- ordered In0.2Al0.8P0.2As0.8 [R3m, no. 160]: AM05 volume 23.5 A^3/atom
- InGa2Al3As6 [P3m1, no. 156], (0001) plane strained biaxially by +1.5%: GFN1-xTB (tight binding) energy relative to the unstrained structure 3.658 meV per atom, mean in-plane stress σ∥ (positive = tensile) 1.656 GPa
- ordered Ga0.5Al0.5Se0.5S0.5 [P3m1, no. 156], -3% (0001) biaxial strain, out-of-plane dimension fixed: LDA energy relative to the unstrained structure 18.08 meV per atom, mean in-plane stress σ∥ (positive = tensile) -4.595 GPa
- ScInZr2C4 [Cmmm]: MACE-MPA-0 (machine-learned potential) min. optical phonon freq. at Γ (imag. as negative) 86.91 cm-1
- CaAlF6 [Fm-3m, no. 225]: GGA-PBEsol (remark: without LO-TO splitting) ω_max(Γ) 581 cm-1
- ErCu4Zn [F-43m], on the lattice of ScCu4Zn: PBEsol+SOC net magnetization 0.41 μB/atom
- YPd2Al [R-3m, no. 166]: HSE06 average DOS within approximately ±0.2 eV of the Fermi level 0.454 states/eV per atom, mean carrier speed at the Fermi energy 6.878 10⁵ m/s
- GaAl2BN4 [I-42m], -3% biaxial strain in the (001) plane: vdW-DF2 calculated Eg 3.64 eV
- GaBNP [P3m1, no. 156], (10-10) plane strained biaxially by -4.5%: PBEsol on HSE06 bands + SOC 300 K electron mobility averaged over x, y and z 869.2 cm²/Vs, average electron mobility μe parallel to the strain plane at 300 K 850.4 cm²/Vs, μe,⊥(300 K) along the strain-plane normal 906.9 cm²/Vs, 300 K hole mobility μp, avg. over crystal directions 302.8 cm²/Vs, mean in-plane hole mobility at 300 K (plane of strain) 341.6 cm²/Vs, hole mobility perpendicular to the strained plane at 300 K 225.3 cm²/Vs
- MgZnPbSnS4 [P2/m, no. 10], +2.4% uniaxial strain parallel to [010]: r²SCAN unit-cell parameter a 6.660 Å, b lattice parameter 3.963 Å, cell parameter along the c axis 6.839 Å, density 5.288 g cm⁻³, average nearest-neighbour interatomic distance 2.671 Å, shortest Pb nearest-neighbour distance 2.947 Å
- CuNb2O6 (copper(II) niobate) [P-1, no. 2]: vdW-DF-cx+U (remark: not the ground state; doubtful) CBM effective mass 2.60 m0
- KCa4Sb3 [P4/mmm, no. 123]: HSE06 min. optical phonon freq. at Γ (imag. as negative) -38.21 cm-1
- VSe4 [P4/mcc, no. 124]: r²SCAN density 5.708 g cm⁻³, average nearest-neighbour interatomic distance 2.563 Å, unit-cell parameter a 5.827 Å, cell parameter along the c axis 6.285 Å, average V-site bond length (8 nearest neighbors) 2.584 Å
- ordered CaCuAs0.5Sb0.5 [P-6m2, no. 187]: HSE06 ΔHf -0.85 eV atom⁻¹
- Ta4Co7Rh [P-1, no. 2]: SevenNet-0 (machine-learned potential) ΔHf -0.25 eV atom⁻¹
- GaAlBP3 [P3m1]: r²SCAN (remark: without LO-TO splitting) ω_max(Γ) 712 cm-1